Calculated properties

Task: estimate the r²SCAN+rVV10 result for dicobalt hexacarbonyl tert-butylacetylene adsorbed on fluorinated rutile TiO2(110), with 5.2 terminal F and 5.2 bridging F per nm² (coverage 0.65 per nm², intact) (remark: the gap nearly closes, so it's sensitive to the cell and method; the surface is metastable, as it has a lower form).
Answer: shortest nonbonded distance from adsorbate H to surface Ti 3.15 Å, largest change in Co-C bond length on adsorption 0.080 Å, largest change in Co-Co bond length on adsorption -0.061 Å and largest change in C-C bond length on adsorption -0.020 Å